Calculations on a C atom (in C8H11O2Si; bonded to 3 H and O; one of 2 alike) of the adsorbed product of the step O-H* + SiPh(OMe)3 → O-SiPh(OMe)2* + MeOH on OH-terminated α-cristobalite SiO2(101) bearing 4.9 single Si–OH groups per square nanometer (at a coverage of 0.61/nm²) with r2SCAN+rVV10 (remark: the product may have lower forms) yield a d_C-H of 1.09 angstrom, a d_C-O of 1.44 angstrom and a vertical offset Δz from the highest non-H atom of the pre-adsorption surface of 1.7 angstrom.